Calculated properties

sodium gallium telluride NaGaTe2 in Cmc21 / r2SCAN meta-GGA / max. k_t²: 3.8 % / maximum longitudinal piezoelectric strain coefficient: 17.8 pC/N / maximum longitudinal piezoelectric constant e33: 0.31 C/m2 / max. clamped-film piezoelectric constant e31,f: 0.32 C/m2 / highest longitudinal piezoelectric g constant: 198.0 mV m/N / maximum energy harvesting figure of merit e31,f²/ε: 1.2 GPa
(104)-oriented As4BrRb3Zn4 surface in P4/mmm / r2SCAN meta-GGA / E_vac − EF: 4.0 eV
SSe in P3221 / r2SCAN+D4 / volume: 26 Å³ per atom
(10-10)-oriented H2SSc2 surface in P63/mmc / r2SCAN meta-GGA / E_vac − EF: 3.6 eV